Q: What does r2SCAN give for CoPtIr2Si4 (Pm, monoclinic)?
A: The mean distance between the iridium site and the 10 closest atoms is 2.630 Å.